According to Stillinger-Weber (force field), CdHgSTe in R3m has an isotropic shear modulus μ (Hill approximation) of 20.70 GPa, an E_Hill of 54.71 GPa, an elastic stiffness constant C11 of 79.92 GPa, an elastic stiffness constant C12 of 38.37 GPa, an elastic stiffness constant C13 of 34.37 GPa and an elastic stiffness constant C33 of 85.64 GPa.